Simulation summary

La3CuSnSe7 in P63, Sb on Sn's site / r2SCAN+rVV10 with HSE06 band edges / unpaired electrons (charge +1): 0.00 / unpaired electrons (charge 0): 1 / unpaired electrons (charge -1): 0.00